First-principles data

Within AMSET (on r²SCAN's bands), magnesium indium telluride (I-4) (light: 520, lifetime: 1, gap: HSE06, bands: semilocal) is found to have a mobility of electrons in the cell of 241.7 cm²/(V s) and a mobility of holes in the cell of 38.0 cm²/(V s).
magnesium germanium phosphide (Pna2$_{1}$) (light: 450, lifetime: 1, gap: HSE06, bands: semilocal) was studied in AMSET (on r²SCAN's bands), where its mobility of electrons in the cell equals 101.4 cm²/(V s) and its mobility of holes in the cell equals 192.0 cm²/(V s).
Within AMSET (on r²SCAN's bands), ordered In$_{0.5}$Ga$_{0.5}$N (Pna2$_{1}$) (light: sun, lifetime: 1, gap: HSE06, bands: semilocal) is found to have a mobility of electrons in the cell of 2453.7 cm²/(V s) and a mobility of holes in the cell of 45.6 cm²/(V s).
In$_{12}$P$_{10}$S$_{3}$ (Cmc2$_{1}$) was studied in AMSET (on r²SCAN's bands), where its mobility of electrons in the cell equals 834.2 cm²/(V s) and its mobility of holes in the cell equals 51.1 cm²/(V s).